Calculated properties

Q: What does MACE-MPA-0+D3(BJ) (machine-learned potential) give for Y2InGaO6 [No. 146]?
A: The polycrystalline transverse sound velocity is 3.196 km/s and the Debye temperature ΘD from the average sound velocity is 453.5 K.